Simulation summary

amorphous InGaZnO_x (In/Ga/Zn molar ratio 4/1/1), O atom (bonded to 1 In and 1 Ga; to 2 In and 1 Ga without the defect; 3.92 Å from the defect) at interstitial H (charge -1; as a hydroxyl; nearest metals In at 2.6 Å, In at 2.7 Å, In at 2.7 Å, In at 3.0 Å and In at 3.1 Å)
functional: HSE06 on r2SCAN geometries
remark: such values missed their lab check; a learned potential made the glass; it may ionize in a larger cell; metals trap two of the electrons, and in HSE06 such forms are almost never as stable as charge +1
quadrupole coupling C_Q of ¹⁷O: -4.80 MHz

quartz (SiO2) (#154), point defect Tc_Si, net spin 3 μB at charge 0 and 4 μB at charge -1
functional: r2SCAN + one-dimensional multiphonon theory with HSE06 coupling
remark: other routes probably dominate; depends on where the coupling is taken; such values missed their lab check badly, and real capture can be far faster
direct multiphonon capture cross-section at 300 K (electron capture at charge 0): 5.4e-19 cm²

a-InZnO (In:Zn = 1:3), In atom (bonded to 5 O; 3.82 Å from the defect) at an O vacancy holding one H (charge +1; as H on metal; the missing O was bonded to 4 Zn; nearest metals Zn at 1.9 Å, Zn at 2.0 Å, Zn at 2.0 Å, Zn at 3.0 Å and Zn at 3.5 Å)
functional: r2SCAN
remark: such values missed their lab check, which had only other elements; a learned potential made the glass; the sign means little, as η is near 1
quadrupole coupling C_Q of ¹¹⁵In: 298 MHz
field-gradient asymmetry η: 0.99

amorphous InGaZnO_x (In/Ga/Zn molar ratio 1/3/2), O atom (bonded to 2 Ga and 2 Zn; 3.05 Å from the defect) at an O vacancy (charge 0; the missing O was bonded to 2 Ga and 1 Zn; nearest metals Ga at 1.5 Å, Ga at 1.6 Å, Zn at 1.9 Å, Ga at 3.5 Å and Zn at 3.5 Å)
functional: r2SCAN
remark: such values missed their lab check; a learned potential made the glass
quadrupole coupling C_Q of ¹⁷O: -2.85 MHz
field-gradient asymmetry η: 0.46

Si adatom overlayer on Ir(100), 1.19 nm² cell
functional: r2SCAN+rVV10//rev-vdW-DF2
remark: at best metastable in rev-vdW-DF2
mean formation energy per adsorbate (13.4 per nm², against SiH4(g) and H2(g)): -1.44 eV

4H-SiC, B_Si-O_i pair, 4H polytype, charge -1, Cs symmetry, local vibrational mode: the 3rd highest of 5
functional: PBEsol at r2SCAN's lattice
remark: may lie within the host's longitudinal optical band
harmonic wavenumber: 968 cm-1

amorphous In-Ga oxide (In:Ga = 3:1), O atom (bonded to 3 In and 1 Ga; 2.91 Å from the defect) at an O vacancy holding two H (charge +2; as one H on metal and a hydroxyl; the missing O was bonded to 4 In; nearest metals In at 2.2 Å, In at 2.2 Å, In at 2.2 Å, In at 2.7 Å and In at 3.8 Å)
functional: LAK on r2SCAN geometries
remark: such values missed their lab check; a learned potential made the glass; the sign means little, as η is near 1
quadrupole coupling C_Q of ¹⁷O: 3.07 MHz

aqueous-phase reaction HF + Si(CH3)3(OSi(OH)3) → Si(OH)(CH3)3 + SiF(OH)3, undissociated molecules at 1 mol/L in pure water, no explicit solvent
functional: r2SCAN-D4/SMD//B3LYP-D4
remark: checked against only a few measurements; the continuum hydrates HF too weakly
Gibbs energy of reaction at 25 °C: -31.7 kJ/mol